Computed values

an interstitially incorporated N₂ molecule in underdense amorphous InGaZnO₄ (density 5.53 g cm⁻³) (cavity-adjacent position occupied in the 0 charge state by molecular N₂, both N atoms uncoordinated by metal, ε_F at the CBM, chemical potential taken from N₂ gas) was studied in HSE06 (remark: a learned potential made the glass; not checked against measurements; without dispersion; one site in one model), where its formation energy (charge 0) equals 0.25 eV.
Within rev-vdW-DF2, Mo(110) with adsorbed Mo(PF₂)(PF₃)₃ (remark: this method missed its lab check) is found to have a formation energy (against Mo(s), HF(g), PH3(g) and H2(g)) of -9.73 eV.
Ru(101̄1) with adsorbed CCHC(C)O was studied in r²SCAN+rVV10//rev-vdW-DF2 (remark: the same calculation in rev-vdW-DF2 missed its lab check), where its formation energy (against CH4(g), H2O(g) and H2(g)) equals 4.42 eV.
RhOCp adsorbed on Rh(211) was studied in r²SCAN+rVV10//rev-vdW-DF2 (remark: the same calculation in rev-vdW-DF2 missed its lab check; a bond is so stretched that an adsorbate may be little more than its pieces; the slab's lower magnetic state isn't used), where its formation energy (against Rh(s), CH4(g), H2O(g) and H2(g)) equals 4.26 eV.